Calculations on a substitutional Fe impurity at the Ta site in orthorhombic Ta3N5 (Wyckoff 4c, CN = 6 (N), d_avg = 2.08 Å) with r²SCAN with HSE06 band edges (remark: this method missed its lab check on levels) yield an E_ZPL (electron capture, initial charge -1) of 1.33 eV, a relaxation energy for electron capture in charge state -1 of 0.59 eV, a mean phonon energy of the q → q − 1 electron-capture transition with q = -1 of 76 meV, a lower bound on the electron–phonon coupling strength (Huang–Rhys S) for electron capture at defect charge -1 of 7.7, a classical NMP barrier (e⁻ capture, initial charge state -1) of 0.24 eV and an emission FWHM at 300 K for electron capture in charge state -1 of 0.53 eV.

Calculations on a substitutional Pt impurity at the Si site in α-Si3N4 (Wyckoff 6c, CN = 4 (N), d_avg = 1.74 Å) with r²SCAN with HSE06 band edges yield an E_ZPL (electron capture, initial charge 0) of 3.46 eV, a relaxation energy for electron capture in charge state 0 of 0.76 eV, a mean phonon energy of the q → q − 1 electron-capture transition with q = 0 of 89 meV, a classical NMP barrier (e⁻ capture, initial charge state 0) of 2.43 eV and an emission FWHM at 300 K for electron capture in charge state 0 of 0.63 eV.

With DD-RSH-CAM, we obtain for a substitutional N impurity at the O site in α-Al2O3 (remark: this method missed its lab check on levels) an E_ZPL (electron capture, initial charge 0) of 5.62 eV, a relaxation energy for electron capture in charge state 0 of 1.60 eV, a mean phonon energy of the q → q − 1 electron-capture transition with q = 0 of 82 meV, a lower bound on the electron–phonon coupling strength (Huang–Rhys S) for electron capture at defect charge 0 of 19.6, a classical NMP barrier (e⁻ capture, initial charge state 0) of 2.52 eV and an Eem (radiative e⁻ capture, initial charge 0) of 4.02 eV.

With HSE06, we obtain for a substitutional Au impurity at the Ga site in β-Ga2O3 (Wyckoff position 4i, 6-fold coordinated by O, average bond length 2.00 Å) an E_ZPL (electron capture, initial charge +1) of 2.21 eV, a relaxation energy for electron capture in charge state +1 of 1.23 eV, a mean phonon energy of the q → q − 1 electron-capture transition with q = +1 of 63 meV, a lower bound on the electron–phonon coupling strength (Huang–Rhys S) for electron capture at defect charge +1 of 19.6, a classical NMP barrier (e⁻ capture, initial charge state +1) of 0.19 eV and an Eem (radiative e⁻ capture, initial charge +1) of 0.97 eV.

With DD-RSH-CAM, we obtain for Ge on P's site in In4AsP3 [P-43m] (an ordered alloy) (remark: not converged with the cell's size; this method missed its lab check on levels) an E_ZPL (electron capture, initial charge 0) of 0.94 eV, a relaxation energy for electron capture in charge state 0 of 0.24 eV, a mean phonon energy of the q → q − 1 electron-capture transition with q = 0 of 22 meV, a lower bound on the electron–phonon coupling strength (Huang–Rhys S) for electron capture at defect charge 0 of 11.3, a classical NMP barrier (e⁻ capture, initial charge state 0) of 0.50 eV and an Eem (radiative e⁻ capture, initial charge 0) of 0.70 eV.

With HSE06, we obtain for Co on Mo's site in 3R-MoS2 [R3m] (remark: this method missed its lab check on levels) a ZPL energy for hole capture by the -2 charge state of 0.84 eV, a reorganisation energy λ for hole capture by a centre of charge -2 of 0.04 eV, a PL band maximum ħω_max for radiative capture of a VBM hole in charge state -2 of 0.80 eV and an emission linewidth at 300 K for hole capture by the -2 charge state of 0.11 eV.

Calculations on interstitial N in ordered PbZr0.5Ti0.5O3 [R3m, rhombohedral] with r²SCAN with HSE06 band edges (remark: a lower state may be missing) yield an E_ZPL (electron capture, initial charge 0) of 2.17 eV, a relaxation energy for electron capture in charge state 0 of 0.96 eV, a mean phonon energy of the q → q − 1 electron-capture transition with q = 0 of 69 meV, a classical NMP barrier (e⁻ capture, initial charge state 0) of 0.38 eV and an emission FWHM at 300 K for electron capture in charge state 0 of 0.65 eV.

With DD-RSH-CAM, we obtain for a substitutional Ca impurity at the Al site in 2H-AlN (remark: a lower state may be missing; this method missed its lab check on levels) an E_ZPL (electron capture, initial charge 0) of 4.70 eV, a relaxation energy for electron capture in charge state 0 of 0.90 eV, a mean phonon energy of the q → q − 1 electron-capture transition with q = 0 of 77 meV, a lower bound on the electron–phonon coupling strength (Huang–Rhys S) for electron capture at defect charge 0 of 11.7, a classical NMP barrier (e⁻ capture, initial charge state 0) of 4.02 eV and an Eem (radiative e⁻ capture, initial charge 0) of 3.80 eV.